Computed values

| formula | symmetry | system | functional | remark | result | expt. |
|---|---|---|---|---|---|---|
| La3YO6 | #148 | lead-for-yttrium substitution (site 1 of 2), substituted fraction x = 1/4 | r2SCAN0 | doubtful | calculated largest Eg near the Fermi energy 2.189 eV | - |
| TlSbSe2 | #1 | arsenic-for-selenium substitution (site 1 of 8), substituted fraction x = 1/16 | PBEsol | - | lattice constant a 4.059 Å; lattice parameter b 8.970 Å; c 12.47 Å; mean separation between the doped site and its nearest neighbour (NN) 2.688 Å; ΔV_atom/V_atom -0.902 % | - |
| Cu2Zn3 | #43 | - | PBEsol | - | mean density of states in a window of roughly ±0.4 eV centred on EF 0.208 states/eV per atom | - |
| BaSrSnO4 | Cmc21 | - | PBEsol | - | E_form -2.5 eV atom⁻¹ | - |
| Ca2Al2O5 | Ima2 | Na substituting for Ca, 1 in 8 | r2SCAN | - | ΔE_sub 4.6 eV | - |
| LuCoH3 | Cmcm | (100) surface, 7.1 Å film | PBEsol | - | calculated energy band gap 0.3 eV | - |
| LiBC2O4F2 | #63 | neutral vacancy on the carbon sublattice, 40-atom supercell, elemental reference states | PBEsol | - | defect formation enthalpy ΔHf 2.4 eV | - |
| MgFe4Sn6 | #121 | (100) surface, thickness t = 9.8 Å | PBEsol | doubtful | spin polarization ratio near the Fermi energy -43.71 % | - |
| CoCuInBi | Pmc21 | - | PBEsol | - | B0 91 GPa | - |
| Pt4PdNi5 | P4/mmm | (101) surface, 10.6 Å film | vdW-DF2 | doubtful: it includes the strain energy of another functional's geometry | surface energy σ 1.2 J m-2 | - |
| Au2Cu | - | (001) slab, thickness ≈ 11 Å, Ag substituted for the outermost Au | HSE06 | doubtful | mean density of states in a window of roughly ±0.2 eV centred on EF 0.266 states/eV per atom | - |
| BaV2F6 | P-31m | - | r2SCAN | not the ground state | max. atomic spin moment ms 2.437 Bohr magnetons | - |
| Nb2CSe2 | #164 | nitrogen-for-carbon substitution, 25% N substitution | r2SCAN+D3(BJ) | - | mean density of states in a window of roughly ±0.4 eV centred on EF 0.241 states/eV per atom | - |
| Tl2Au4S3 | #59 | - | PBE0 | - | calculated largest Eg near the Fermi energy 2.277 eV; calculated E_LUMO − E_HOMO 2.277 eV | Tl2Au4S3 (phase not stated): band gap = 1.63 eV (direct) |
| bismuth monotelluride | #164 | platinum-for-bismuth substitution (site 2 of 3), substituted fraction x = 1/18 | ωB97X | doubtful | calculated E_LUMO − E_HOMO 0.000 eV; total spin moment ms of the cell 0.500 Bohr magnetons; max. atomic spin moment ms 0.232 Bohr magnetons | - |
| L12 Ag3In | - | rhodium-for-silver substitution, substituted fraction x = 1/24 | PBEsol | - | ΔE_sub -0.1 eV | - |
| Sc2Ni6B | #225 | (111) surface, thickness t = 17.3 Å | PBEsol | - | surface energy σ 1.8 J m-2 | - |
| Cr4Fe5 | I4/mmm | V substituting for Cr, 1 in 12 | r2SCAN+rVV10 | doubtful: the cells may be in different spin or electronic states, so their differences needn't come from the stated change | ΔE_sub -1.1 eV | - |
| scheelite-type cesium pertechnetate | - | (001) surface, thickness t = 13.9 Å | HLE16 | - | E_vac − E_VBM 9.1 eV | - |
| In3Ga2Al3As8 | #8 | selenium-for-arsenic substitution (site 4 of 8), substituted fraction x = 1/24 | SOGGA | doubtful: it includes the strain energy of another functional's geometry | ΔE_sub 0.1 eV | - |
| SrNi4P2 | - | (001) slab, ≈9-Å-thick layer with the outermost Sr substituted by Ba, indices in the ordered crystal's lattice basis | N12 | - | calculated energy band gap 0.0 eV | - |
| CuInSi2O6 | #146 | boron-for-silicon substitution (site 1 of 2), substituted fraction x = 1/8 | r2SCAN | - | ΔE_sub 2.8 eV | - |
| Sr2AuGe3 | #69 | neutral vacancy on the gold sublattice, 24 atoms per supercell | optB88-vdW | - | mean density of states in a window of roughly ±0.4 eV centred on EF 0.305 states/eV per atom | - |
| Ga5Al2N5As2 | #8 | - | r2SCAN | - | mean separation ⟨d⟩ between arsenic and its 4 closest neighbors 2.352 Å | - |
| PbCdI4 | #12 | free-standing 2D crystal, 2-layer stack | r2SCAN+D3(BJ) | - | conduction band minimum below the vacuum level 3.7 eV | - |
| BaPb2S3 | #164 | phosphorus-for-sulfur substitution (next to 3 Ba and 3 Pb), 8.33% P substitution | r2SCAN | - | lattice constant a 4.333 Å; c 10.58 Å; mean distance between the dopant and its 6 nearest neighbours 3.045 Å; ΔV_atom/V_atom -0.296 % | - |
| TiCrMnAl | #216 | - | rMS-RPBEl | doubtful | mean density of states in a window of roughly ±0.2 eV centred on EF 0.771 states/eV per atom; mean Fermi velocity ⟨vF⟩ 2.385 10⁵ m/s; spin polarization ratio near the Fermi energy -84.40 %; max. atomic spin moment ms 2.334 Bohr magnetons | - |
| ordered In2S1.5Se1.5 | #8 | neutral vacancy on the indium sublattice (site 4 of 4), 30 atoms per supercell | r2SCAN+D4 | - | total spin moment ms of the cell 1 Bohr magnetons; max. atomic spin moment ms 0.402 Bohr magnetons | - |
| ScHf5C6 | #12 | - | PET-OMat-S (machine-learned potential) | - | E_form -0.9 eV atom⁻¹ | - |
| WRh2Cu | #139 | (100) surface, thickness t = 9.6 Å | r2SCAN+SOC | - | surface energy σ 2.8 J m-2 | - |
| AgGa2Se4 | #82 | aluminum-for-gallium substitution (site 1 of 2), substituted fraction x = 1/10 | vdW-DF3-opt2 | doubtful: it includes the strain energy of another functional's geometry | ΔE_sub -0.7 eV | - |
| stannite Cu2ZnSiTe4 | I-42m | As substituting for Zn, 1 in 4 | r2SCAN | - | lattice constant a 6.071 Å; c 11.74 Å; mean distance between the dopant and its 4 nearest neighbours 2.813 Å; ΔV_atom/V_atom 1.713 % | - |